DFT results

formula; symmetry; method; result; lab value
ZrSi2O6; P-31m; hybrid DFT (HSE06); calculated minimum direct band gap 5.67 eV; -
AlVO2(BO3); P-1; r²SCAN+U; calculated minimum direct band gap 1.58 eV; -
AlHg3CuO5; P21; DFT (r2SCAN); calculated minimum direct band gap 1.25 eV; -
BaSb2Te4; I-42d; HSEsol; "calculated minimum direct band gap 1.62 eV; calculated energy gap including spin-orbit interaction 1.25 eV; density ρ 5.95 g/cm³; ΔE vs. competing phases 100 meV atom⁻¹"; -
MoMg3N4; Pmn21; hybrid DFT (HSE06); calculated minimum direct band gap 4.33 eV; -
In2BiYO6; P21/m; r²SCAN+rVV10; calculated minimum direct band gap 3.64 eV; -
PbSnSe2; R-3m; hybrid DFT (HSE06); calculated minimum direct band gap 0.13 eV; -
Be4Mg3As4Se; R-3m; hybrid DFT (HSE06); calculated minimum direct band gap 2.69 eV; -
Cu4Mn2Ba3As2Te4; I4/mmm; hybrid DFT (HSE06); calculated minimum direct band gap 1.01 eV; -
SnAl2MgO6; Pna21; DFT (r2SCAN); calculated minimum direct band gap 3.88 eV; -
CaBiFeB2O7; Cmm2; hybrid DFT (HSE06); calculated minimum direct band gap 3.60 eV; -
In2NiGeO6; P1; r²SCAN+U; calculated minimum direct band gap 2.12 eV; -
niobium oxide phosphate; P4/n; hybrid DFT (HSE06); calculated minimum direct band gap 5.20 eV; -
TiLi3KS4; P-43m; HSEsol; "calculated minimum direct band gap 4.17 eV; density ρ 1.76 g/cm³; ΔE vs. competing phases 22 meV atom⁻¹"; -
Si17As12; F-43m; hybrid DFT (HSE06); "calculated minimum direct band gap 0.92 eV; calculated energy gap including spin-orbit interaction 0.85 eV; density ρ 2.98 g/cm³; ΔE vs. competing phases 226 meV atom⁻¹"; -
BaHg2As2O8; P-1; hybrid DFT (HSE06); calculated minimum direct band gap 3.67 eV; -
BiMg3As2P; C2/m; r²SCAN+rVV10; calculated minimum direct band gap 1.06 eV; -
bismuthyl fluoride; Pbcm; hybrid DFT (HSE06); calculated minimum direct band gap 4.41 eV; BiOF (P4/nmm): band gap = 3.6 eV (direct)
Mg4In2O8; P-1; DFT (r2SCAN); calculated minimum direct band gap 1.93 eV; -
germanium disulphide; P42/nmc; hybrid DFT (HSE06); calculated minimum direct band gap 2.49 eV; -
Mn4SiTe2; I4/mmm; hybrid DFT (HSE06); calculated minimum direct band gap 1.12 eV; -
HfZn3O5; Pca21; DFT (r2SCAN); calculated minimum direct band gap 1.57 eV; -
TcTaK2O5F; Cmmm; hybrid DFT (HSE06); calculated minimum direct band gap 2.27 eV; -
Zr2SiSe6; P-3m1; r²SCAN+rVV10; calculated minimum direct band gap 1.13 eV; -